Computed values

Compound; System; Functional; Remark; Result
AsH3/hydroxylated m-HfO2(-111), OH density 2.3 nm⁻² terminal and 2.3 nm⁻² bridging; molecular adsorption, coverage 0.76 nm⁻²; HSE06-D3//r²SCAN+rVV10; not checked against measurements; adsorption energy (negative if bound) -0.81 eV
substitutional F at the O site in low-density amorphous InGaZnO4 (ρ = 4.75 g/cm³); at EF = E_CBM, against ½F2 and ½O2; hybrid DFT (HSE06); "a learned potential made the glass; not checked against measurements; some of its traps are shallow in r2SCAN, and may ionise in a larger cell"; standard deviation over sites of the formation energy (charge -1) 0.53 eV